Calculated properties

r²SCAN+U+rVV10 gives Pb<sub>2</sub>MnSnBr<sub>8</sub> (P2/m, No. 10) a max. atomic-sphere spin moment m<sub>s</sub> of 4.57 μ_B.
r2SCAN gives Mg<sub>14</sub>VZn (Amm2, No. 38) a max. atomic-sphere spin moment m<sub>s</sub> of 2.98 μ_B.
r²SCAN+U predicts that CaInCr2O8 (I-4m2) has a max. atomic-sphere spin moment m<sub>s</sub> of 0.69 μ_B.
r2SCAN gives Ca<sub>3</sub>Mn<sub>4</sub>Ge<sub>4</sub> (I-43m, No. 217) a max. atomic-sphere spin moment m<sub>s</sub> of 3.52 μ_B and an E(best non-AM order) − E(best AM order) of -42 meV per magnetic atom.
r²SCAN+U predicts that NiGa2O4 (P4122) has a max. atomic-sphere spin moment m<sub>s</sub> of 1.69 μ_B and an E(best non-AM order) − E(best AM order) of -6.1 meV per magnetic atom.
r²SCAN+U+rVV10 gives NaYMnBr<sub>6</sub> (P-31c, No. 163) a max. atomic-sphere spin moment m<sub>s</sub> of 4.56 μ_B.
r2SCAN gives CoIr<sub>8</sub> (I4/mmm, No. 139) a max. atomic-sphere spin moment m<sub>s</sub> of 1.89 μ_B.
r2SCAN gives Cs<sub>2</sub>RuTe<sub>3</sub>O<sub>12</sub> (R-3m, No. 166) a max. atomic-sphere spin moment m<sub>s</sub> of 1.14 μ_B.
r²SCAN+U gives Sr2TiVO6 (C2/m) a max. atomic-sphere spin moment m<sub>s</sub> of 0.77 μ_B.
r²SCAN+U+rVV10 predicts that In<sub>4</sub>VCl<sub>6</sub> (P4/mnc, No. 128) has a max. atomic-sphere spin moment m<sub>s</sub> of 2.48 μ_B, a mean spin splitting ⟨ΔE<sub>s</sub>⟩ of the filled bands (topmost 1 eV) of 0.014 eV, an average spin splitting in the lowest 1 eV of unoccupied states of 0.011 eV and an E(best non-AM order) − E(best AM order) of 0.2 meV per magnetic atom.
r2SCAN predicts that Y<sub>3</sub>Fe<sub>2</sub>Ge<sub>7</sub> (Cmmm, No. 65) has a max. atomic-sphere spin moment m<sub>s</sub> of 1.56 μ_B.
r²SCAN+U gives CaCo(AsO<sub>4</sub>)F (C2/c, No. 15) a max. atomic-sphere spin moment m<sub>s</sub> of 2.59 μ_B and an E(best non-AM order) − E(best AM order) of -1.9 meV per magnetic atom.